DFT results

compound	case	theory	longest center-to-vertex distance in the La coordination polyhedron [Å]	perpendicular strain ε_⊥ along the (001) normal [%]
low-temperature orthorhombic lanthanum copper oxide	biaxial ε_∥ = +1.5%, (001) plane	r²SCAN	2.775	-1.798